Computed values

Calculations on Ni₂Ti [Cmcm, no. 63] (uniaxial ε_[010] = +2%, ε_⊥ = 0) with r²SCAN yield a lowest q = 0 optical phonon frequency ν_opt (minus sign if imaginary) of 116.7 cm⁻¹.
Calculations on Zn₃Cd₂MgTe₆ [Cm, no. 8] with GGA-PBEsol yield a S-wave velocity of the polycrystalline material of 1.783 km s⁻¹ and an elastic-constant Debye temperature T_D of 189.8 K.
With GGA-PBEsol, we obtain for hcp Co [P63/mmc] a unit-cell parameter a of 2.458 angstrom, a lattice parameter c of 3.967 angstrom, a crystallographic density D_x of 9.431 g/cm3, a mean NN distance of 2.439 angstrom, a smallest first-neighbour distance of cobalt of 2.439 angstrom and a longest Co bond length in the first coordination shell of 2.458 angstrom. Measurements on Co (P63/mmc) find a = 2.507, c = 4.069 Å (hcp, 298 K) and a density of 8.9 g/cm³ (α, hcp, 293 K).
Calculations on TiGaB [P-6m2] with rVV10 yield a DOS within ~0.4 eV of E_F of 0.235 states/eV per atom.
With SevenNet-l3i5+D3(BJ) (machine-learned potential), we obtain for TlPbNaBr₆ [P312, no. 149] a lowest q = 0 optical phonon frequency ν_opt (minus sign if imaginary) of 12.67 cm⁻¹.
With LDA, we obtain for AlZn₃La₂ [Cm, no. 8] a mean atomic volume of 21 A^3/atom.
Calculations on Ag8Al [I4/mmm] with GGA-PBEsol yield a mean atomic volume of 16 A^3/atom.
With LDA, we obtain for Cd₂GeSiP₄ [I4̄, no. 82] a harmonic average of the effective mass of holes over crystal directions of 0.218 mₑ.
Calculations on MgRb₂I₃Cl [Immm, no. 71] with LDA (remark: doubtful: the cell and its end members may not have kept one structure) yield a mixing energy relative to Rb₂MgI₄ and Rb₂MgCl₄ in the I4/mmm structure of -17.94 meV atom⁻¹.
Calculations on In₄AuCuSc₆ [I4/mmm, no. 139] ((001) plane strained biaxially by +1.5%) with GGA-PBEsol yield a mean atomic volume of 21 A^3/atom.
Calculations on CuPd₂Zn [Fm3̄m, no. 225] ((110) plane strained biaxially by +0.8%) with HSE03 yield a mean atomic volume of 14 A^3/atom.
Calculations on Sn₂SrCs₂SeS₃ [Cm, no. 8] with GGA-PBEsol yield a ΔH_f of -1.1 eV atom⁻¹.
With r²SCAN, we obtain for NiIrMo₂ [Cmmm, no. 65] a bulk resistivity at room temperature of 18 μΩ-cm.
Calculations on In2AlP3 [C2221] with GGA-PBEsol yield a lowest q = 0 optical phonon frequency ν_opt (minus sign if imaginary) of 63.68 cm⁻¹, an average lattice thermal conductivity at room temperature of 25.75 W m-1 K-1 and an average κ_L at room temperature (isotopically pure) of 25.82 W m-1 K-1.
With r²SCAN, we obtain for SnInF₅ [Immm, no. 71] ((001) plane strained biaxially by +1.5%) a lowest q = 0 optical phonon frequency ν_opt (minus sign if imaginary) of 15.50 cm⁻¹, an average ε_∞ of 2.540 and an orientationally averaged refractive index in the long-wavelength limit of 1.594.
With GGA-PBEsol, we obtain for SnNi₃ [I4/mmm, no. 139] ((110) plane strained biaxially by -1%) a DOS within ~0.2 eV of E_F of 0.629 states/eV per atom, an avg. Fermi velocity v_F of 4.041 10⁵ m/s, a strain energy per atom of 2.151 meV atom⁻¹ and an average in-plane normal stress (+ tensile, − compressive) of -2.830 GPa.